{"compound": "Ti3Ni4Ge4", "space_group": "Immm", "system": "P = 3 GPa", "method": "DFT-r2SCAN", "lattice constant a [Å]": 3.756, "lattice constant b [Å]": 6.394, "lattice constant c [Å]": 12.34, "density [g/cm³]": 7.497, "mean distance to the nearest neighbour [Å]": 2.408, "shortest distance from Ni to its first shell of neighbours [Å]": 2.290}